non-crystalline In–Ga–Zn oxide with [In]:[Ga]:[Zn] = 3:1:1, O atom (bonded to 1 In, 1 Ga and 1 Zn; 3.80 Å from the defect) at an O vacancy holding one H (charge +1; as H on metal; the missing O was bonded to 2 In and 1 Ga; nearest metals Ga at 1.8 Å, In at 2.1 Å, In at 2.6 Å, In at 3.2 Å and In at 3.7 Å) by r²SCAN (remark: not checked against measurements; a learned potential made the glass; without the cell's charged background, about 0.2 eV higher per unit of positive charge; with the core hole its sign may differ) → initial-state contribution to the O 1s binding energy shift from the average over O atoms in the defect-free film 0.03 eV, O 1s BE shift (initial state only, same atom, defective minus pristine) 0.02 eV
AsH3 on an otherwise clean Pd(111) surface, not dissociated, surface concentration 0.95E14 cm-2 by rev-vdW-DF2 (remark: at best metastable, as a reacted form is lower in r2SCAN+rVV10) → length of the shortest adsorbate-to-surface As-Pd bond 2.59 Å
beta-Si3N4 (P63/m), Pb on Si's site, charge -1, spin 1/2, about Cs symmetry, nucleus: Si with 4 N at 1.65 to 1.76 Å, 3.04 Å from the atom with the most spin, mean of 2 alike by HSE (remark: this charge is never the stable one) → net spin within the atom's Voronoi cell 0.003 electrons, site-projected net spin of s character (PAW sphere) -0.001 electrons, d-orbital spin population in the atom's PAW sphere 0.002 electrons
m-HfO2, C on the O site complexed with Mg on the Hf site, charge +1, spin 1/2, on the O site with 3 Hf at a mean 2.08 Å, about C1 symmetry, nucleus: Hf with 6 O at 2.03 to 2.23 Å and 1 C at 2.40 Å, 2.4 Å from the atom with the most spin by PBEsol on HSE06 geometries (remark: the isotropic part lacks core polarization) → A_iso(¹⁷⁷Hf) 70.1 MHz, ¹⁷⁷Hf anisotropic hyperfine parameter b (A∥ = a + 2b) 6.00 MHz